Simulation summary

compound  symmetry  system  theory  remark  result  expt.
OII-hafnium oxide  -  Ca(Hf), substitution level 1/16  HSE06  doubtful: the run may have ended in a false, metastable or unconverged electronic or spin state  computed width of the largest electronic gap close to EF 3.966 eV; computed HOMO-LUMO energy gap ΔEHL 0.000 eV; maximum local spin moment 0.593 μB  undoped HfO2 (monoclinic, P21/c): band gap = 5.7 eV
monoclinic ordered Mg0.375Cd0.375Zn0.25O  No. 12  Cd(Zn)⁰, 32-atom host supercell  GW (G₀W₀@r2SCAN)  -  computed width of the largest electronic gap close to EF 2.559 eV; computed HOMO-LUMO energy gap ΔEHL 2.559 eV  -
monoclinic Ba2GeNAs  No. 11  H(i)⁰, 40-atom host supercell  LAK  -  computed width of the largest electronic gap close to EF 0.233 eV; computed HOMO-LUMO energy gap ΔEHL 0.000 eV  -
rhombohedral barium sulfide  No. 166  S(i)⁰, +0.8% biaxial strain in the (111) plane, 32-atom supercell  evGW0@r2SCAN  -  computed width of the largest electronic gap close to EF 3.104 eV; computed HOMO-LUMO energy gap ΔEHL 3.104 eV  undoped BaS (Fm-3m): band gap = 3.78 eV
Cs2MoF5  P4/mmm  -  PBEsol  -  computed width of the largest electronic gap close to EF 1.661 eV; computed HOMO-LUMO energy gap ΔEHL 1.661 eV  -
trigonal CrNaSe2  No. 164  Mn(Cr), substitution level 1/9  LDA  -  computed width of the largest electronic gap close to EF 0.390 eV; computed HOMO-LUMO energy gap ΔEHL 0.000 eV  -
tetragonal ZnAu2At4  No. 111  Cd(Zn), substitution level 1/4  mBEEF  -  computed width of the largest electronic gap close to EF 0.384 eV; computed HOMO-LUMO energy gap ΔEHL 0.384 eV  -
rhombohedral Cr3InMg2S8  No. 166  Cl(S) (next to 3 Cr and 1 Mg), substitution level 1/16  HSE06  not the ground state  computed width of the largest electronic gap close to EF 1.375 eV; computed HOMO-LUMO energy gap ΔEHL 0.000 eV; net spin magnetisation per cell 19 μB; maximum local spin moment 3.306 μB  -
monoclinic ordered Rb0.5K1.5AuP  No. 6  Au(K)⁰ (site 3 of 3), 32-atom host supercell  HSE06  -  computed width of the largest electronic gap close to EF 0.884 eV; computed HOMO-LUMO energy gap ΔEHL 0.884 eV  -
monoclinic ZnCu2SiSTe3  No. 8  Hg(Zn), substitution level 1/4  HSE06  -  computed width of the largest electronic gap close to EF 1.079 eV; computed HOMO-LUMO energy gap ΔEHL 1.079 eV  -
theta-alumina  -  Re(Al) (4-fold site), doped with 12.5% rhenium  HSE06  -  computed width of the largest electronic gap close to EF 2.551 eV; computed HOMO-LUMO energy gap ΔEHL 2.551 eV; net spin magnetisation per cell 2 μB  undoped Al2O3 (θ, C2/m): band gap = 7.4 eV
GaAlS3  P1  -  HSE06@PBE  -  computed width of the largest electronic gap close to EF 2.106 eV; computed HOMO-LUMO energy gap ΔEHL 2.106 eV  -